* Ta3NbW2Ru2 (No. 25), neutral ruthenium-on-tungsten antisite, 32-atom cell: PBEsol (remark: doubtful: the average over energy may be far from the value at the Fermi level itself, and can even change the other way) average DOS within approximately ±0.4 eV of the Fermi level 0.584 states/eV per atom
* Zr3V2C5 (No. 166): r²SCAN (remark: doubtful: the cell's symmetry or starting geometry may have kept it from a lower structure) average DOS within approximately ±0.4 eV of the Fermi level 0.350 states/eV per atom
* V5RhSi2 (No. 115), neutral silicon vacancy, 32-atom cell: r²SCAN average DOS within approximately ±0.4 eV of the Fermi level 0.697 states/eV per atom
* Hf5Nb3CN7 (Pm), neutral C interstitial, 32-atom cell: HSEsol average DOS within approximately ±0.4 eV of the Fermi level 0.262 states/eV per atom
* ZrNbSi (No. 62): PBEsol average DOS within approximately ±0.4 eV of the Fermi level 0.592 states/eV per atom
* BaPdP (No. 198): HSE06 average DOS within approximately ±0.4 eV of the Fermi level 0.346 states/eV per atom
* Sc3Ir2In3 (No. 189), neutral scandium-on-iridium antisite, 24-atom cell: PBEsol average DOS within approximately ±0.4 eV of the Fermi level 0.606 states/eV per atom
* HfTiSe2Te2 (P3m1): HSE06+D3(BJ) average DOS within approximately ±0.4 eV of the Fermi level 0.258 states/eV per atom
* BaInGe (No. 156): r²SCAN average DOS within approximately ±0.4 eV of the Fermi level 0.420 states/eV per atom
* eta2-AlCu, gallium substituting for copper (site 2 of 3), 10% Ga: HSEsol average DOS within approximately ±0.4 eV of the Fermi level 0.189 states/eV per atom
* TbAu2Si2 (No. 139), neutral silicon vacancy, 25-atom cell: PBEsol average DOS within approximately ±0.4 eV of the Fermi level 1.476 states/eV per atom, spin polarization ratio near the Fermi energy -79.28 %, net μ_spin per cell 29.06 Bohr magnetons, maximum local spin moment 5.821 Bohr magnetons
* La3CeCu2O8 (No. 38): r²SCAN (remark: doubtful) average DOS within approximately ±0.4 eV of the Fermi level 0.370 states/eV per atom